* N segregated to the coincidence interface between Ru(0001) and TiN(001), one solute per 1.01 nm² of interface, lattice-matched at 16:11 surface cells with a 4.3° twist, mismatch strain of 3.1% and -0.2% taken up by TiN: r2SCAN meta-GGA (remark: not checked against measurements; an idealized interface, with no sites tried inside the TiN) free-surface segregation energy (interstitial, bulk Ru reference, solute on the TiN fracture face, negative = binding) -0.97 eV
* C segregated to the coincidence interface between Ru(0001) and N-terminated wurtzite AlN(000-1), one solute per 0.76 nm² of interface, lattice-matched at 4:3 surface cells with a 30° twist, mismatch strain of 0.5% and 0.5% taken up by AlN: r2SCAN meta-GGA (remark: not checked against measurements; an idealized interface, with no sites tried inside the AlN) free-surface segregation energy from an interstitial site in bulk Ru (negative if bound), solute on the Ru fracture surface -1.73 eV